Computed values

Calculations on electrons in Ca3Ga2Ge4O14 (space group C2) with r2SCAN+SOC yield a 600 K Seebeck coefficient when doped to 1e+18 carriers per cubic centimeter of -463 μV/K, a 600 K Seebeck coefficient when doped to 1e+19 carriers per cubic centimeter of -268 μV/K and a 600 K Seebeck coefficient when doped to 1e+20 carriers per cubic centimeter of -103 μV/K.

With r2SCAN+SOC, we obtain for hole transport in orthorhombic Al2SnO5 (space group Cmcm, No. 63) a 600 K Seebeck coefficient when doped to 1e+18 carriers per cubic centimeter of 846 μV/K, a 600 K Seebeck coefficient when doped to 1e+19 carriers per cubic centimeter of 648 μV/K, a 600 K Seebeck coefficient when doped to 1e+20 carriers per cubic centimeter of 450 μV/K and a 600 K Seebeck coefficient when doped to 1e+21 carriers per cubic centimeter of 253 μV/K.

Calculations on hole transport in half-Heusler ZrRhSb with HSE06+SOC yield a 600 K Seebeck coefficient when doped to 1e+18 carriers per cubic centimeter of 613 μV/K, a 600 K Seebeck coefficient when doped to 1e+19 carriers per cubic centimeter of 416 μV/K, a 600 K Seebeck coefficient when doped to 1e+20 carriers per cubic centimeter of 229 μV/K and a 600 K Seebeck coefficient when doped to 1e+21 carriers per cubic centimeter of 94 μV/K.

With r2SCAN+SOC, we obtain for mobile electrons in monoclinic BaTiGeO5 (space group C2/c, No. 15) a 600 K Seebeck coefficient when doped to 1e+18 carriers per cubic centimeter of -711 μV/K, a 600 K Seebeck coefficient when doped to 1e+19 carriers per cubic centimeter of -513 μV/K, a 600 K Seebeck coefficient when doped to 1e+20 carriers per cubic centimeter of -319 μV/K and a 600 K Seebeck coefficient when doped to 1e+21 carriers per cubic centimeter of -141 μV/K.

Calculations on hole transport in triclinic Cs2PSe5 (space group P-1, No. 2) with HSE06+SOC yield a 600 K Seebeck coefficient when doped to 1e+18 carriers per cubic centimeter of 685 μV/K, a 600 K Seebeck coefficient when doped to 1e+19 carriers per cubic centimeter of 487 μV/K, a 600 K Seebeck coefficient when doped to 1e+20 carriers per cubic centimeter of 289 μV/K and a 600 K Seebeck coefficient when doped to 1e+21 carriers per cubic centimeter of 99 μV/K.

With HSE06+SOC, we obtain for hole transport in trigonal MgSnTeO6 (space group P321, No. 150) (remark: The holes are so heavy that they may hop rather than move in bands, which the calculation assumes) a 600 K Seebeck coefficient when doped to 1e+18 carriers per cubic centimeter of 857 μV/K, a 600 K Seebeck coefficient when doped to 1e+19 carriers per cubic centimeter of 659 μV/K, a 600 K Seebeck coefficient when doped to 1e+20 carriers per cubic centimeter of 460 μV/K and a 600 K Seebeck coefficient when doped to 1e+21 carriers per cubic centimeter of 261 μV/K.

With r2SCAN+SOC, we obtain for hole transport in tetragonal SrZnAsF (space group P4/nmm, No. 129) (remark: The undoped crystal's own electrons and holes change the coefficient by 10 μV/K or more up to 10¹⁸ per cm³ at 900 K, and the second set's often at heavier doping and lower temperature too. Those values hang on the gap, and on giving electrons and holes the same relaxation time. r2SCAN usually makes a gap too narrow. HSE06 gives these bands a gap of 1.42 eV) a 600 K Seebeck coefficient when doped to 1e+18 carriers per cubic centimeter of 646 μV/K, a 600 K Seebeck coefficient when doped to 1e+19 carriers per cubic centimeter of 449 μV/K, a 600 K Seebeck coefficient when doped to 1e+20 carriers per cubic centimeter of 260 μV/K and a 600 K Seebeck coefficient when doped to 1e+21 carriers per cubic centimeter of 95 μV/K.

With HSE06+SOC, we obtain for hole transport in monoclinic BaCa4Te5 (space group C2/m, No. 12) a 600 K Seebeck coefficient when doped to 1e+18 carriers per cubic centimeter of 541 μV/K, a 600 K Seebeck coefficient when doped to 1e+19 carriers per cubic centimeter of 345 μV/K, a 600 K Seebeck coefficient when doped to 1e+20 carriers per cubic centimeter of 162 μV/K and a 600 K Seebeck coefficient when doped to 1e+21 carriers per cubic centimeter of 44 μV/K.